Task: estimate the GGA-PBEsol result for In3AlAs4 (space group Cm).
Answer: average distance from As to its 4 nearest neighbors 2.592 angstrom